Simulation summary

| crystal | symmetry | system | theory | remark | result |
|---|---|---|---|---|---|
| NaHSe | P21/m, monoclinic | - | TASK | doubtful | hole mass (harmonic mean over directions) 0.953 m_e |
| HfTiWSn | P4mm, tetragonal | - | SOGGA | - | volume 18.0 Å³ per atom |
| TiRh2Ge2 | I4/mmm, tetragonal | (001) in-plane biaxial strain of +3% | PET-OMat-S (machine-learned potential) | - | volume 16.8 Å³ per atom |
| Sr4NiPtCu2P4 | Imm2, orthorhombic | (001) in-plane biaxial strain of -2% | PBEsol | without LO-TO splitting | top optical phonon 353 cm⁻¹ |
| Mg2HgZnTe2Se2 | Pmm2, orthorhombic | - | mBEEF | - | energy of formation -0.80 eV per atom |
| BeHg3S4 | I-42m, tetragonal | (001) in-plane biaxial strain of +0.5% | PBEsol | without LO-TO splitting | top optical phonon 502 cm⁻¹ |
| SnO2 | Fddd, orthorhombic | - | r²SCAN | - | highest zone-centre vibration of the computed cell 756.4 cm⁻¹ |
| B2AsN | P-4m2, tetragonal | (001) in-plane biaxial strain of +1% | rev-vdW-DF2 | without LO-TO splitting | top optical phonon 826 cm⁻¹ |
| Hf2ZrN | Immm, orthorhombic | - | PBEsol | without LO-TO splitting | top optical phonon 571 cm⁻¹ |
| AgCuAl2O4 | P-6m2, hexagonal | (0001) in-plane biaxial strain of -2.4% | HSE06 | - | computed band gap 2.43 eV |
| GaAl3BAs5 | R3m | +1.5% biaxial strain in the (0001) plane | HSE06 | - | volume 21.6 Å³ per atom |
| LaZr2Ir2 | I4/mmm, tetragonal | - | r²SCAN | - | resistivity times mean free path, ρλ (along c) 21.38 10⁻¹⁶ Ω m² |
| Y2H2Te3Se | Pm, monoclinic | - | GLLB-SC | - | mean electron mass 0.74 electron masses |
| SrRhNiGa2 | I-4m2, tetragonal | - | PBEsol | - | density of states within about 0.2 eV of the Fermi level 0.394 states/eV per atom; shear modulus (Hill average) 40.94 GPa; Young's modulus (Hill average) 104.9 GPa; elastic constant C11 131.1 GPa; elastic constant C12 64.10 GPa; elastic constant C13 57.56 GPa |
| LaLuS2F2 | C2/m, monoclinic | - | HSE06 | - | computed band gap 3.18 eV |
| O1-NiO2 | P-3m1, trigonal | uniaxial [1-100] strain of +0.8% | SevenNet-0+D3(BJ) (machine-learned potential) | without LO-TO splitting | top optical phonon 525 cm⁻¹ |
| YGa4AlN6 | P3m1, trigonal | - | r²SCAN | - | density 5.421 g/cm³; mean distance to the nearest neighbour 1.958 Å; lattice constant a 3.250 Å; lattice constant c 16.04 Å; mean distance from the Y site to its 4 nearest neighbours 2.176 Å |
| Ba3Ca3Bi2SbH3 | R32 | at 8 GPa | MACE-MPA-0 (machine-learned potential) | without LO-TO splitting | top optical phonon 1116 cm⁻¹ |
| Rb2NaAgTiSe4 | C222, orthorhombic | - | DD-r2SCANH | - | computed smallest direct gap 3.190 eV |
| RhNiSi4 | R-3m | - | r²SCAN | - | energy of formation -0.43 eV per atom |
| Ga3Al3P4As2 | P3m1, trigonal | - | PET-OMat-S (machine-learned potential) | - | shear modulus (Hill average) 44.87 GPa; Young's modulus (Hill average) 111.7 GPa; elastic constant C11 140.0 GPa; elastic constant C12 43.50 GPa; elastic constant C13 34.41 GPa; elastic constant C33 150.5 GPa |
| CdBe3S3Se | Pmm2, orthorhombic | uniaxial [100] strain of -3% | DD-RSH-CAM | - | computed band gap 3.91 eV |
| Li2LaPd2 | Fmmm, orthorhombic | - | HSE06 | - | computed band gap 0.00 eV |
| CsRb2Na3P2 | R-3m | - | PBEsol | - | computed smallest direct gap 0.386 eV |